Computed values

formula	space group	system	theory	work function [eV]
Co5FeMn2Sn2	I4/mmm	(001) surface	DFT-r2SCAN	4.35